First-principles data

DFT-r2SCAN predicts that cubic CuPdScSn [F$\bar{4}$3m, cubic] has a mean net atomic charge of Sc from Bader analysis of 1.56 e, a mean net atomic charge of Pd from Bader analysis of -1.08 e, a mean net atomic charge of Cu from Bader analysis of -0.40 e and a mean net atomic charge of Sn from Bader analysis of -0.08 e.

DFT-r2SCAN predicts that orthorhombic La$_{3}$Sn$_{7}$ [Cmmm, orthorhombic] has a mean net atomic charge of La from Bader analysis of 1.35 e and a mean net atomic charge of Sn from Bader analysis of -0.58 e.

DFT-r2SCAN gives orthorhombic SbV$_{5}$ [Cmmm, orthorhombic] a mean net atomic charge of V from Bader analysis of 0.24 e and a mean net atomic charge of Sb from Bader analysis of -1.18 e.

r2SCAN+U predicts that monoclinic CaF$_{12}$Fe$_{3}$Tl$_{2}$ [C2/m, monoclinic] has a mean net atomic charge of Tl from Bader analysis of 0.91 e, a mean net atomic charge of Ca from Bader analysis of 1.70 e, a mean net atomic charge of Fe from Bader analysis of 1.97 e and a mean net atomic charge of F from Bader analysis of -0.78 e.

DFT-r2SCAN predicts that LaYAu [P4/nmm] has a mean net atomic charge of La from Bader analysis of 1.12 e, a mean net atomic charge of Y from Bader analysis of 1.50 e and a mean net atomic charge of Au from Bader analysis of -2.63 e.

r2SCAN+rVV10 gives monoclinic Ta$_{5}$Te$_{8}$ [C2/m, monoclinic] a mean net atomic charge of Ta from Bader analysis of 1.15 e and a mean net atomic charge of Te from Bader analysis of -0.72 e.

DFT-r2SCAN predicts that hexagonal GaN$_{2}$SnV$_{4}$ [P$\bar{6}$m2, hexagonal] has a mean net atomic charge of V from Bader analysis of 1.23 e, a mean net atomic charge of Ga from Bader analysis of -0.73 e, a mean net atomic charge of Sn from Bader analysis of -0.65 e and a mean net atomic charge of N from Bader analysis of -1.77 e.

DFT-r2SCAN gives hexagonal B$_{6}$Hf$_{2}$Nb [P6/mmm, hexagonal] a mean net atomic charge of Hf from Bader analysis of 1.69 e, a mean net atomic charge of Nb from Bader analysis of 1.38 e and a mean net atomic charge of B from Bader analysis of -0.79 e.